DFT results

[transition-state theory on optB88-vdW//r²SCAN+rVV10] clean C54-TiSi2(001), reaction Hf(MeCp)2Me2 → C14H19Hf* + H* (by C-H scission; Hf(MeCp)2Me2 = dimethylbis(methylcyclopentadienyl)hafnium), 1.57 nm² cell, gas at 10 Pa (remark: r2SCAN+rVV10 missed its lab check on sticking probabilities; the slab has a lower form): log10 of the reactive sticking coefficient at 250 °C = 0.0
[transition-state theory on optB88-vdW//r²SCAN+rVV10] clean Cu(100), reaction HfCp(NMe2)3 → Hf(NMe2)3* + C5H5* (HfCp(NMe2)3 = (cyclopentadienyl)tris(dimethylamido)hafnium), 1.01 nm² cell, gas at 10 Pa (remark: r2SCAN+rVV10 missed its lab check on sticking probabilities; a higher saddle may lie on the way; with estimated vibrations): lg(k_rev/s⁻¹), T = 250 °C = 0.9
[rev-vdW-DF2//r²SCAN+rVV10] clean Mo(110), reaction MoO2Cl2 → MoO2Cl2* (between the inhibitors) at a full inhibitor layer of CF3C2H4SH (bound by CF3C2H4SH → C3H4SF3* + ½ H2; 5.9 per nm²), 1.54 nm² cell (remark: not checked against measurements; other bonds change too; the inhibitors move aside, over an unknown barrier): reaction energy from the separated reactants to the adsorbed products = -1.88 eV
[r²SCAN+rVV10] amorphous InGaZnO4 surface with an OH density of 6.9 nm⁻², reaction Hf(NEtMe)4 → Hf(NEtMe)3* + NEtMe* (Hf(NEtMe)4 = tetrakis(ethylmethylamido)hafnium), 2.33 nm² cell (remark: this method missed its lab check on barriers; a higher saddle may lie on the way; a lower path may exist; one patch of a glass that a learned potential made; the slab has a lower form): transition-state energy relative to the separated reactants = -1.50 eV
[transition-state theory on rev-vdW-DF2//r²SCAN+rVV10] bare TiN(100), reaction Mo(CO)6 → MoC6O6* (in which its C bonds to the surface's N), 1.16 nm² cell, gas at 10 Pa (remark: this method missed its lab check on sticking probabilities; the product can fall back, so it assumes a further step that takes 1 s; with estimated vibrations): log10 of the net turnover frequency in s⁻¹ at 150 °C, neglecting competing reactions = -4.2, log10 of the net turnover frequency in s⁻¹ at 250 °C, neglecting competing reactions = -6.5, log10 of the net turnover frequency in s⁻¹ at 350 °C, neglecting competing reactions = -7.9, log10 of the net turnover frequency in s⁻¹ at 450 °C, neglecting competing reactions = -9.0
[optB88-vdW//r²SCAN+rVV10] amorphous HfO2 surface with an OH density of 6.7 nm⁻², HfCl4 adsorbed on a full inhibitor layer of HCOOH (bound by HCOOH + OH* → CHO2* + H2O; 6.7 per nm²), 1.19 nm² cell (remark: not checked against measurements; one patch of a glass that a learned potential made): molecular adsorption energy (negative if bound) = -1.23 eV
[RPBE//r²SCAN+rVV10] clean Ru(10-10), MoOCl4 adsorbed, 0.92 nm² cell (remark: not checked against measurements; a bond of the adsorbed molecule is much longer than in the gas; its electronic state is in doubt; r2SCAN+rVV10's magnetism here may be an artefact): molecular adsorption energy (negative if bound) = -3.62 eV
[transition-state theory on optB88-vdW//r²SCAN+rVV10] amorphous MoO3, OH coverage 4.1 nm⁻² (native MoOx model), reaction Ru(EtCp)2 → C14H17Ru* + H* (by C-H scission; Ru(EtCp)2 = bis(ethylcyclopentadienyl)ruthenium) at a full inhibitor layer of (dimethylamino)trimethylsilane (bound by SiMe3(NMe2) + H* → SiC3H9* + C2H7N; 2.7 per nm²), less one molecule per cell,, 1.46 nm² cell, gas at 10 Pa (remark: not checked against measurements; a lower path may exist; a surface atom is drawn up, over an unknown barrier; from a constrained structure, not a true saddle; one patch of a glass that a learned potential made; with estimated vibrations): Arrhenius activation energy at 250 °C, relative to the adsorbed state = 1.35 eV, lg(k/s⁻¹) for the reaction starting from the adsorbed state, 250 °C = 0.5, lg(k_rev/s⁻¹), T = 250 °C = 10.9, log10 of forward reaction events per site per second at 250 °C, disregarding the reverse reaction = -0.2
[ωB97M-V//r²SCAN+rVV10] a-Si3N4 with an areal density of 4.3 per nm² for NH2 and 4.3 per nm² for NH, bis(ethylcyclopentadienyl)ruthenium adsorbed on a full inhibitor layer of octylphosphonic acid (bound by OctPO3H2 + NH2* → PC8H18O3* + NH3; 4.3 per nm²), less one molecule per cell,, 1.16 nm² cell (remark: not checked against measurements; one patch of a glass that a learned potential made; the reference layer relaxed to a lower form; the slab has a lower form): molecular adsorption energy (negative if bound) = -0.73 eV
[transition-state theory on rev-vdW-DF2//r²SCAN+rVV10] Si0.5Ge0.5(100)-(2×1) with the dangling bond of each dimer atom saturated by one H, reaction Si-H* + GeCl4 → Si-GeCl3* + HCl, 1.22 nm² cell, gas at 10 Pa (remark: this method missed its lab check on sticking probabilities; one random arrangement of the alloy; other bonds change too; with estimated vibrations): lg(k/s⁻¹) for the reaction starting from the adsorbed state, 250 °C = -1.1
[transition-state theory on r²SCAN+rVV10] clean Co(0001), reaction Ru(EtCp)2 → Ru(EtCp)* + EtCp* (Ru(EtCp)2 = bis(ethylcyclopentadienyl)ruthenium) at a full inhibitor layer of butanal (bound by butanal → C4H7O* + ½ H2; 6.1 per nm²), less one molecule per cell,, 1.47 nm² cell, gas at 10 Pa (remark: not checked against measurements; from a constrained structure, not a true saddle; the inhibitors move aside, over an unknown barrier; the reference layer relaxed to a lower form; with estimated vibrations): lg(k/s⁻¹) for the reaction starting from the adsorbed state, 250 °C = -60.3
[transition-state theory on HSE06-D3(BJ)//r²SCAN+rVV10] methyl-terminated amorphous SiO2 with residual OH (2.8 Si-CH3 and 1.4 OH per nm²), a model of SiOCH, reaction O-H* + Cu(dmap)2 → O-Cu(dmap)* + Hdmap (Cu(dmap)2 = bis(1-dimethylamino-2-propoxo)copper), 1.45 nm² cell, gas at 10 Pa (remark: r2SCAN+rVV10 missed its lab check on sticking probabilities; one patch of a glass that a learned potential made; the slab may have a lower form): log10 of the net turnover frequency in s⁻¹ at 150 °C, neglecting competing reactions = 3.7, log10 of the net turnover frequency in s⁻¹ at 250 °C, neglecting competing reactions = 4.1, log10 of the net turnover frequency in s⁻¹ at 350 °C, neglecting competing reactions = 4.1, log10 of the net turnover frequency in s⁻¹ at 450 °C, neglecting competing reactions = 3.8
[transition-state theory on optB88-vdW//r²SCAN+rVV10] amorphous WO3 with 4.1 OH per nm² (a model of tungsten's native oxide), reaction O-H* + HfCl4 → O-HfCl3* + HCl at a full inhibitor layer of 3-hexyne (bound by hexyne + H* → C6H11*; 2.7 per nm²), less one molecule per cell,, 1.46 nm² cell, gas at 10 Pa (remark: not checked against measurements; one patch of a glass that a learned potential made; with estimated vibrations): log10 of the net turnover frequency in s⁻¹ at 150 °C, neglecting competing reactions = 4.1, log10 of the net turnover frequency in s⁻¹ at 250 °C, neglecting competing reactions = 3.9, log10 of the net turnover frequency in s⁻¹ at 350 °C, neglecting competing reactions = 3.5
[HSE06-D3(BJ)//r²SCAN+rVV10] hydroxylated w-ZnO(0001) with 5.6 bridging OH nm⁻², reaction O-H* + Ru(EtCp)2 → O-Ru(EtCp)* + EtCpH (Ru(EtCp)2 = bis(ethylcyclopentadienyl)ruthenium), 1.08 nm² cell (remark: r2SCAN+rVV10 missed its lab check on barriers; a higher saddle may lie on the way; the polar slab has an unscreened field): ΔE‡ (from the adsorbed state) = 2.14 eV, transition-state energy relative to the separated reactants = 0.97 eV
[r²SCAN+rVV10] clean W(110), reaction C3H9Si* → CH3* + C2H6Si* at a full inhibitor layer of chlorotrimethylsilane (bound by SiMe3Cl → SiC3H9* + Cl*; 2.0 per nm²), 1.48 nm² cell: d_TS(Si–C) of the bond cleaved in the reaction = 2.40 angstrom, lower bound for the imaginary normal-mode frequency of the first-order saddle point = 226 cm-1, ZPE correction to E_a = -0.04 eV
[transition-state theory on ωB97M-V//r²SCAN+rVV10] hydroxylated monoclinic ZrO2 (-111) surface with a bridging OH density of 4.5 nm⁻², reaction O-H* + Ru(EtCp)(dmpd) → O-Ru(dmpd)* + EtCpH (Ru(EtCp)(dmpd) = (2,4-dimethylpentadienyl)(ethylcyclopentadienyl)ruthenium), 1.33 nm² cell, gas at 10 Pa (remark: r2SCAN+rVV10 missed its lab check on sticking probabilities; crowded by its periodic images): lg(k/s⁻¹) for the reaction starting from the adsorbed state, 250 °C = -7.6
[ωB97M-V//r²SCAN+rVV10] GaN(0001) with 3/4 ML OH and 1/4 ML H2O on the top-layer Ga atoms, reaction Ru(tmm)(CO)3 → Ru(tmm)(CO)2* + CO (Ru(tmm)(CO)3 = tricarbonyl(trimethylenemethane)ruthenium), 1.05 nm² cell (remark: r2SCAN+rVV10 missed its lab check on barriers; the polar slab has an unscreened field; the slab has a lower form): ΔE‡ (from the adsorbed state) = 1.58 eV, transition-state energy relative to the separated reactants = 1.05 eV
[transition-state theory on optB88-vdW//r²SCAN+rVV10] Si(100)-(2×1), with one Cl on each dimer atom, reaction Cl* + MoOCl4 → MoOCl5* (bound by one of its O in the place of that Cl), 1.18 nm² cell, gas at 10 Pa (remark: r2SCAN+rVV10 missed its lab check on sticking probabilities; the product can fall back, so it assumes a further step that takes 1 s; with estimated vibrations): log10 of the net turnover frequency in s⁻¹ at 150 °C, neglecting competing reactions = -10.6, log10 of the net turnover frequency in s⁻¹ at 250 °C, neglecting competing reactions = -11.0, log10 of the net turnover frequency in s⁻¹ at 350 °C, neglecting competing reactions = -11.2, log10 of the net turnover frequency in s⁻¹ at 450 °C, neglecting competing reactions = -11.4
[ωB97M-V//r²SCAN+rVV10] Al2O3 (amorphous, 7.2 surface F per nm²), reaction F* + HfCl4 → Cl* + HfFCl3 at a full inhibitor layer of aniline (bound by aniline → aniline*; 0.9 per nm²), 1.11 nm² cell (remark: not checked against measurements; one patch of a glass that a learned potential made; the slab has a lower form): transition-state energy relative to the separated reactants = -1.31 eV, ΔE‡ (from the adsorbed state) = 0.24 eV, ΔE_TS = E_TS(with inhibitor) − E_TS(without inhibitor), best site on each surface = -0.52 eV, reaction energy from the separated reactants to the separated products = -0.03 eV
[transition-state theory on r²SCAN+rVV10] wurtzite CoO(0001) with 5.7 bridging OH per nm² (a model of cobalt's native oxide), carrying the product of O-H* + Mo(NMe2)4 → O-Mo(NMe2)3* + HNMe2, H2 adsorbed, 1.40 nm² cell, gas at 10 Pa (remark: not checked against measurements; the precursor's own reaction is doubtful; the reference surface relaxed to a lower form): log10 of the equilibrium fractional coverage of the molecular (non-dissociated) precursor state at 250 °C, ignoring its reactions = -8.0
[HSE06-D3(BJ)//r²SCAN+rVV10] AlN(0001), with NH2 on three in four of the top Al atoms and NH3 on the rest, carrying the product of Ru(chd)(CO)3 → Ru(chd)(CO)2* + CO, reaction Ru(chd)(CO)2* + H2 → Ru(chd)(CO)(H2)* + CO (with further changes of bonds), 1.00 nm² cell (remark: not checked against measurements; the polar slab has an unscreened field; the reference surface relaxed to a lower form; the surface rearranged as it relaxed): reaction energy from the separated reactants to the adsorbed products = 1.18 eV, reaction energy from the separated reactants to the separated products = 1.39 eV, ΔE_des (gaseous product) = 0.21 eV